According to r2SCAN+D3(BJ)-ATM, hexagonal ReB2(10-10) (P6_3/mmc) (7.6 Å film) has a work function of 4.82 eV.
At the r²SCAN level, CoPd(10-10) (P-3m1) (6.8 Å film) shows a work function of 4.89 eV.